DFT results

Pd5Ta (No. 216) by PBE => atomic volume 16.0 Å³ per atom